Computed values

formula & space group & system & method & remark & result \\
\hline
reaction 1/2 [NiCl2]2(g) + 1/2 SiH2Cl2(g) → Ni(s) + 1/2 SiCl4(g) + HCl(g) & - & - & ωB97M-V with measured sublimation enthalpies & this method missed its lab check & 298 K reaction enthalpy -1.38 eV \\
RP-phase Sr$_4$Ti$_3$O$_{10}$ & - & (001) film at +3% biaxial strain, space group Aea2, the ideal Ruddlesden-Popper cell's axes a ≤ b & r2SCAN+rVV10 & this method missed its lab check; the Ruddlesden-Popper cell can't hold tilts that may lower it; the cell is polar, so this may be a frozen ferroelectric's response; r2SCAN+rVV10 missed a lab check of how strain shifts anatase's soft mode & ω$_{soft}$ (E ∥ a) 131 cm-1; soft-mode frequency along the b axis 131 cm-1; soft-mode wavenumber along c 179 cm-1; soft-mode fraction of the ionic dielectric tensor component ε$_{ion}$,aa 0.33; relative contribution of the soft mode to the lattice dielectric constant along b 0.33; fraction of the c-axis ionic permittivity due to the soft mode 0.24 \\
tetragonal YAu$_2$ & I4/mmm & - & PBEsol + Boltzmann transport & the same calculation in r2SCAN missed its lab check & ρ$_a$(295 K), phonon-limited 10.9 μΩ cm; phonon-limited electrical resistivity along c at 295 K 8.84 μΩ cm; ρ$_{ph}$,avg at 295 K (average over directions) 10.1 μΩ cm \\
gas-phase DI channel e⁻ + C$_2$F$_6$ → 2e⁻ + C$_2$F$_5$⁺ + F & - & parent molecule: hexafluoroethane & PBE0-D3(BJ)//ωB97X-D3(BJ) & - & thermochemical threshold at 0 K 14.48 eV \\
bare RuAl(110) & - & surface Ru atom (bonded to 6 Al and 4 Ru, and to O of the adsorbate; level with the adsorbate-free surface's top heavy atom; one of 4 alike) beside reacted O2 (split into 2 × O (on Al and Ru)), coverage 1.00 per nm² & r2SCAN ΔSCF on r2SCAN+rVV10 geometries & its lab check passed, but had no case like this; its calibration, in a metal, may not carry over; other products may be lower & binding energy of the Ru 3d5/2 photoemission line (zero at the Fermi level, calibrated using one measured line) 278.58 eV \\
tetragonal (P42/nmc) ZrO$_2$ doped with 6.25 at.% Te (cation basis) & - & fully relaxed Zr$_{30}$Te$_2$O$_{64}$ supercell, one special quasi-random structure & r2SCAN+rVV10 & this method missed its lab check & mean static dielectric constant at fixed strain 55.2; minimum principal value of the static relative permittivity tensor at fixed strain 19.9; intermediate principal value of the clamped static dielectric tensor 67.0; highest principal static k value at fixed strain 78.8 \\
V_O with added N near the a-Al$_2$O$_3$/a-InGaZn$_4$O$_7$ interface & - & 0.2 Å from interface 1 on the amorphous Al$_2$O$_3$ side & r2SCAN meta-GGA & one site in one model; shallow levels aren't counted; a charge that is stable in HSE06 wasn't tried in r2SCAN & equilibrium charge state for E$_F$ = E$_{VBM}$ of a-InGaZn$_4$O$_7$ 1 e; stable charge q with the Fermi energy at the amorphous InGaZn$_4$O$_7$ conduction-band edge -1 e \\
substitutional F at the O site in amorphous InGaZnO$_4$ & - & charge -1, as a fluoride ion, with two electrons trapped near it, with F bonded to Ga at 1.90 Å, In at 2.34 Å & r2SCAN meta-GGA & a learned potential made the glass; the ion has left its site, so it's more like an interstitial near a neutral vacancy & highest local vibrational mode frequency of the defect (harmonic, frozen host) 399 cm-1; Bader charge of that F -0.79 e \\